Simulation summary

At the GGA-PBEsol level, AlInAsSb (Pmm2) shows a ρ of 4.948 g/cm3, a mean nearest-neighbour distance of 2.581 Å, an average distance between In and its 4 nearest neighbours of 2.712 Å and an average distance between Al and its 4 nearest neighbours of 2.579 Å. At the GGA-PBE level, Al₅In₃P₆As₂ (No. 5) shows a ρ of 3.612 g/cm3, a mean nearest-neighbour distance of 2.440 Å, a cell length a of 23.59 Å, a cell length b of 5.722 Å, a cell length c of 5.721 Å and a conventional unit cell angle β of 103.9 °.